Calculated properties

Formula, Space group, System, Theory, Remark, Result
hexagonal Ta6O13(TeO3)2, "P6_3/m, No. 176", "F at the O position, 12i site at (0.0, 0.75, 0.16), under the growth conditions most favorable for the defect", r²SCAN+rVV10 with HSE06 band edges, further charges may be stable, formation energy with Fermi level in mid gap 0.07 eV
beta-Si3N4, "P6_3/m, No. 176", vacancy on the Si sublattice neighboring P at the Si position, HSE06, the host may rearrange around P_Si–v_Si(0); P_Si–v_Si can rearrange into a lower defect; v_Si can rearrange into a lower defect, binding energy (positive if they attract) (between neutral defects) 5.08 eV